anosovite-type Ta3N5, H interstitial defect, with the pure elements as reservoirs; HSE06 (remark: a lower state may be missing; not checked against measurements); defect formation energy with E_F halfway between the VBM and CBM: -0.55 eV; stable charge state q at midgap E_F: 1 e; formation energy at the VBM for charge state +1: -1.68 eV
zincblende GeSi in F-43m, B-on-Ge substitution, with the pure elements as reservoirs; r2SCAN with HSE06 band edges (remark: not checked against measurements); defect formation energy with E_F halfway between the VBM and CBM: 0.46 eV; stable charge state q at midgap E_F: -1 e
baddeleyite (ZrO2), Ag-on-Zr substitution, with the pure elements as reservoirs; rev-vdW-DF2 with HSE06 band edges (remark: not checked against measurements); defect formation energy with E_F halfway between the VBM and CBM: 10.82 eV; stable charge state q at midgap E_F: -2 e
zincblende BAs, S-on-As substitution, with the pure elements as reservoirs; r2SCAN with HSE06 band edges (remark: not checked against measurements); defect formation energy with E_F halfway between the VBM and CBM: 1.04 eV; stable charge state q at midgap E_F: 1 e
In4AsP3 in P-43m, Mo interstitial defect, an ordered alloy, with the pure elements as reservoirs; HSE06 (remark: a lower state may be missing; a hybrid suits this metal reservoir poorly; not checked against measurements); defect formation energy with E_F halfway between the VBM and CBM: 3.38 eV; stable charge state q at midgap E_F: 2 e; formation energy at the VBM for charge state +4: 1.96 eV; formation energy at the VBM for charge state +3: 1.96 eV; formation energy at the VBM for charge state +2: 2.24 eV; formation energy at the VBM for charge state +1: 3.02 eV
3C-SiC in F-43m, W-on-C substitution, with the pure elements as reservoirs; HSE06 (remark: a hybrid suits this metal reservoir poorly; not checked against measurements); defect formation energy with E_F halfway between the VBM and CBM: 8.14 eV; stable charge state q at midgap E_F: 2 e; formation energy at the VBM for charge state +2: 5.91 eV; formation energy at the VBM for charge state +1: 7.26 eV; formation energy at the VBM for charge state 0: 9.12 eV
In3AlAs4 in P-43m, Cu-on-In substitution, an ordered alloy, with the pure elements as reservoirs; HSE06 (remark: not checked against measurements); defect formation energy with E_F halfway between the VBM and CBM: 1.97 eV; stable charge state q at midgap E_F: -1 e; formation energy at the VBM for charge state -1: 2.49 eV; formation energy at the VBM for charge state -2: 3.16 eV
Cu2O in Pn-3m, Ti on Cu's site, with the pure elements as reservoirs; rev-vdW-DF2 with HSE06 band edges (remark: not checked against measurements); defect formation energy with E_F halfway between the VBM and CBM: -1.31 eV; stable charge state q at midgap E_F: 1 e
β-Ga2O3 in C2/m, Re on Ga's site, on the 4i site with 6 O neighbours at a mean 2.00 Å, with the pure elements as reservoirs; r2SCAN with HSE06 band edges (remark: not checked against measurements); defect formation energy with E_F halfway between the VBM and CBM: 1.59 eV; stable charge state q at midgap E_F: 1 e
rhombohedral MoS2, As interstitial defect, with the pure elements as reservoirs; rev-vdW-DF2 with HSE06 band edges (remark: a lower state may be missing; not checked against measurements); defect formation energy with E_F halfway between the VBM and CBM: 4.11 eV; stable charge state q at midgap E_F: -1 e
rutile SnO2, Li interstitial defect, with the pure elements as reservoirs; HSE06 (remark: a lower state may be missing; not checked against measurements); defect formation energy with E_F halfway between the VBM and CBM: -2.92 eV; stable charge state q at midgap E_F: 1 e; formation energy at the VBM for charge state +1: -4.35 eV
As2Se3 in C2/m, Cr-on-As substitution, on the 4i site with 6 Se neighbours at a mean 2.68 Å, with the pure elements as reservoirs; HSE06 (remark: a hybrid suits this metal reservoir poorly; not checked against measurements); defect formation energy with E_F halfway between the VBM and CBM: -2.27 eV; stable charge state q at midgap E_F: 0.00 e; formation energy at the VBM for charge state 0: -2.27 eV
Ge, substitutional Co dopant, with the pure elements as reservoirs; rev-vdW-DF2 with HSE06 band edges (remark: an unsure finite-size correction; not checked against measurements); defect formation energy with E_F halfway between the VBM and CBM: 1.12 eV; stable charge state q at midgap E_F: 0.00 e
diamond (C), substitutional Te dopant, with the pure elements as reservoirs; rev-vdW-DF2 with HSE06 band edges (remark: not converged with the cell's size; an unsure finite-size correction; not checked against measurements); defect formation energy with E_F halfway between the VBM and CBM: 18.74 eV; stable charge state q at midgap E_F: 2 e
ZnTe in F-43m, interstitial H, with the pure elements as reservoirs; r2SCAN+rVV10 with HSE06 band edges (remark: not checked against measurements); defect formation energy with E_F halfway between the VBM and CBM: 1.48 eV; stable charge state q at midgap E_F: -1 e
monoclinic HfO2, Er-on-Hf substitution, with the pure elements as reservoirs; HSE06 (remark: a hybrid suits this metal reservoir poorly; the guest's 4f shell is frozen; not checked against measurements); defect formation energy with E_F halfway between the VBM and CBM: 1.04 eV; stable charge state q at midgap E_F: -1 e; formation energy at the VBM for charge state +1: 2.29 eV; formation energy at the VBM for charge state -1: 3.88 eV
2H-WSe2, As-on-W substitution, with the pure elements as reservoirs; rev-vdW-DF2 with HSE06 band edges (remark: not checked against measurements); defect formation energy with E_F halfway between the VBM and CBM: 3.87 eV; stable charge state q at midgap E_F: -1 e
2H-WS2 in P6_3/mmc, Bi-on-S substitution, with the pure elements as reservoirs; r2SCAN+rVV10 with HSE06 band edges (remark: not converged with the cell's size; not checked against measurements); defect formation energy with E_F halfway between the VBM and CBM: 2.75 eV; stable charge state q at midgap E_F: -1 e
hexagonal La2O3 in P-3m1, interstitial Zn, with the pure elements as reservoirs; r2SCAN with HSE06 band edges (remark: a lower state may be missing; not checked against measurements); defect formation energy with E_F halfway between the VBM and CBM: 2.33 eV; stable charge state q at midgap E_F: 2 e
beta-Si3N4, Br-on-N substitution, on the 2c site with 3 Si neighbours at a mean 1.73 Å, with the pure elements as reservoirs; HSE06 (remark: not checked against measurements); defect formation energy with E_F halfway between the VBM and CBM: 7.41 eV; stable charge state q at midgap E_F: 1 e; formation energy at the VBM for charge state +2: 2.09 eV; formation energy at the VBM for charge state +1: 4.53 eV; formation energy at the VBM for charge state 0: 7.54 eV
hexagonal BN, Mo interstitial defect, with the pure elements as reservoirs; HSE06 (remark: a lower state may be missing; a hybrid suits this metal reservoir poorly; not checked against measurements); defect formation energy with E_F halfway between the VBM and CBM: 4.85 eV; stable charge state q at midgap E_F: 0.00 e; formation energy at the VBM for charge state +2: 1.05 eV; formation energy at the VBM for charge state +1: 2.11 eV; formation energy at the VBM for charge state 0: 4.85 eV; formation energy at the VBM for charge state -2: 15.84 eV
CuAu-I GaAlAs2, Cl-on-As substitution, an ordered alloy, with the pure elements as reservoirs; r2SCAN with HSE06 band edges (remark: not checked against measurements); defect formation energy with E_F halfway between the VBM and CBM: 0.83 eV; stable charge state q at midgap E_F: 2 e
GeSi3 in P-4m2, Gd-on-Si substitution, an ordered alloy, on the 2g site with 2 Si + 2 Ge neighbours at a mean 2.38 Å, with the pure elements as reservoirs; HSE06 (remark: the guest's 4f shell is frozen; not checked against measurements); defect formation energy with E_F halfway between the VBM and CBM: 2.21 eV; stable charge state q at midgap E_F: -1 e; formation energy at the VBM for charge state +1: 2.02 eV; formation energy at the VBM for charge state 0: 2.23 eV; formation energy at the VBM for charge state -1: 2.67 eV
WO3 in P2_1/c, P-on-W substitution, with the pure elements as reservoirs; r2SCAN with HSE06 band edges (remark: not checked against measurements); defect formation energy with E_F halfway between the VBM and CBM: 3.78 eV; stable charge state q at midgap E_F: 2 e
2H-MoTe2 in P6_3/mmc, Ta-on-Mo substitution, with the pure elements as reservoirs; r2SCAN+rVV10 with HSE06 band edges (remark: not checked against measurements); defect formation energy with E_F halfway between the VBM and CBM: -0.45 eV; stable charge state q at midgap E_F: -1 e
Si, substitutional Be dopant, with the pure elements as reservoirs; rev-vdW-DF2 with HSE06 band edges (remark: not checked against measurements); defect formation energy with E_F halfway between the VBM and CBM: 1.67 eV; stable charge state q at midgap E_F: -2 e
2H-MoSe2 in P63/mmc, interstitial C, with the pure elements as reservoirs; r2SCAN+rVV10 with HSE06 band edges (remark: a lower state may be missing; not checked against measurements); defect formation energy with E_F halfway between the VBM and CBM: 3.58 eV; stable charge state q at midgap E_F: 0.00 e
zinc-blende AlAs in F-43m, P on As's site, with the pure elements as reservoirs; r2SCAN with HSE06 band edges (remark: not checked against measurements); defect formation energy with E_F halfway between the VBM and CBM: -0.20 eV; stable charge state q at midgap E_F: 0.00 e
ZnO, Br-on-O substitution, with the pure elements as reservoirs; rev-vdW-DF2 with HSE06 band edges (remark: not converged with the cell's size; not checked against measurements); defect formation energy with E_F halfway between the VBM and CBM: 2.00 eV; stable charge state q at midgap E_F: 1 e
InP, Au-on-In substitution, with the pure elements as reservoirs; HSE06 (remark: not checked against measurements); defect formation energy with E_F halfway between the VBM and CBM: 2.30 eV; stable charge state q at midgap E_F: -1 e; formation energy at the VBM for charge state 0: 2.55 eV; formation energy at the VBM for charge state -1: 3.01 eV; formation energy at the VBM for charge state -2: 3.89 eV
FeSi-type RuSi, P-on-Si substitution, with the pure elements as reservoirs; HSE06 (remark: an unsure finite-size correction; not checked against measurements); defect formation energy with E_F halfway between the VBM and CBM: 0.59 eV; stable charge state q at midgap E_F: 1 e; formation energy at the VBM for charge state +1: 0.21 eV; formation energy at the VBM for charge state 0: 0.72 eV
tausonite (SrTiO3), La-on-Ti substitution, with the pure elements as reservoirs; HSE06 (remark: a hybrid suits this metal reservoir poorly; not checked against measurements); defect formation energy with E_F halfway between the VBM and CBM: 4.21 eV; stable charge state q at midgap E_F: -1 e; formation energy at the VBM for charge state +1: 3.96 eV; formation energy at the VBM for charge state -1: 5.88 eV